Calculated properties

[HSE06] Pt5Nb4Ge5 in #5: lattice parameter a = 6.011 Å, length of lattice vector b = 7.320 Å, cell length c = 7.320 Å